Simulation summary

r²SCAN predicts that PaFeAsN (space group P4/nmm, No. 129) has an As 4s orbital occupancy per atom of 1.5, a centre of gravity of the occupied As 4s states with respect to the Fermi energy of -11.69 eV, an As 4p orbital occupancy per atom of 3.8, a centre of gravity of the occupied As 4p states with respect to the Fermi energy of -3.71 eV, a N 2p orbital occupancy per atom of 3.6 and a centre of gravity of the occupied N 2p states with respect to the Fermi energy of -4.15 eV. r²SCAN predicts that SmPdGa (space group Pnma) has a volume-normalised absorption cross-section of a small spherical particle in water over 400–700 nm of 22 μm²/μm³ and a volume-normalised absorption cross-section of a small spherical particle in water over 700–1350 nm of 5.0 μm²/μm³.